DFT results

According to r²SCAN+SOC, potassium lanthanum hexacyanoferrate(II) (KLaFe(CN)₆) in P3̄1c, No. 163 has a spin splitting of the valence band of 0.00 meV, a coefficient α of the SOC-induced valence-band spin splitting of 0.00 eV Å, a spin-splitting energy ΔE (CB) of 0.00 meV and a spin-splitting parameter α of the conduction band of 0.00 eV Å.
According to r²SCAN+rVV10, La₆GeP₂Se₃ in C2/m, No. 12 has an elastic tensor component C44 of 72.7 GPa, an elastic tensor component C55 of 35.2 GPa, an elastic tensor component C66 of 30.7 GPa, an elastic tensor component C15 of 20.2 GPa, an elastic tensor component C25 of -10.3 GPa and an elastic tensor component C35 of -7.7 GPa.
According to r2SCAN, Ba2AlNbS6 in R-3m has a mean atoms-in-molecules (AIM) basin volume for Ba of 26.4 Å^3, a mean atoms-in-molecules (AIM) basin volume for Al of 4.4 Å^3, a mean atoms-in-molecules (AIM) basin volume for Nb of 11.6 Å^3 and a mean atoms-in-molecules (AIM) basin volume for S of 27.0 Å^3.
At the r²SCAN+rVV10 level, NaBiGeS₃ in P2₁/m, No. 11 shows a density of states effective mass of holes of 1.6 m0, a VB effective density of states at 300 K of 5.2e+19 cm⁻³ and an energy separation between the two highest valence bands of 0.51 eV.
According to r²SCAN+rVV10, Rb₂CoTiS₄ in Fddd, No. 70 has a V/N of 27.3 Å³ per atom.
According to r2SCAN, the 99Ru Mössbauer spectrum of Sc6Ru2Al in Immm has a site-averaged isomer shift δ_IS (rel. to Ru metal) of 0.28 mm/s.
According to r2SCAN, Fe₂GeP in P2₁/c, No. 14 has an electronic DOS at the Fermi energy of 0.51 per eV per atom.
At the r²SCAN+rVV10 level, Fr₂KTaPo₄ in I4̄2m, No. 121 shows a V/N of 47.4 Å³ per atom.
At the r²SCAN+rVV10 level, Ag₂HfTe₃ in P2₁/m, No. 11 shows an elastic tensor component C11 of 31.2 GPa, an elastic tensor component C12 of 14.6 GPa, an elastic tensor component C13 of 13.4 GPa, an elastic tensor component C22 of 79.9 GPa, an elastic tensor component C23 of 18.2 GPa and an elastic tensor component C33 of 50.6 GPa.
According to r²SCAN+U shifted to the HSE06 gap, MnHfTaO₆ in P4₂nm, No. 102 has a refractive index at 589 nm (E ⊥ c) of 2.15 and a refractive index at 589 nm for light polarized along c of 2.35.
At the r2SCAN level, NpAsP in P4/nmm shows a magnitude of the spin contribution to the neptunium magnetic moment in the presence of SOC of 2.79 Bohr magnetons.
According to r2SCAN, LaTaSn in P4/nmm has an Im ε_inter at ħω = 0.5 eV of 19, an Im ε_inter at ħω = 0.75 eV of 14, an Im ε_inter at ħω = 1 eV of 16, an Im ε_inter at ħω = 1.25 eV of 17, an Im ε_inter at ħω = 1.5 eV of 20 and an Im ε_inter at ħω = 2 eV of 21.
At the r2SCAN level, La₃SmN₄ in P2/c, No. 13 shows an effective electron mass m*_e (∥ [101̄]) of 0.21 m0, an effective electron mass m*_e (∥ [101]) of 0.33 m0 and an electron effective mass along the b axis of 0.56 m0.
At the r²SCAN+rVV10 level, ordered Rb₀.₅K₀.₅Se in P6̄2m, No. 189 shows an effective hole mass parallel to the ab plane of 5.3 m0 and an effective mass of holes in the c direction of 0.89 m0.
At the r2SCAN level, Ba₃Fe₃Se₇ in P6₃mc, No. 186 (remark: With all its spins parallel, the crystal lies 246 meV per spin above this order in r2SCAN+rVV10, which is far more than in the model. So its spins don't follow the model, and none of these values can be relied on) shows a mean Fe spin moment together with the spin it induces in its surroundings of 4.17 Bohr magnetons.
At the r²SCAN+U level, MnV₂TeO₇ in P1̄, No. 2 shows a Te 5p orbital occupancy per atom of 1.9, a VBM-referenced center of mass of the occupied Te 5p partial DOS of -5.58 eV, an O 2p orbital occupancy per atom of 5.0 and a VBM-referenced center of mass of the occupied O 2p partial DOS of -4.22 eV.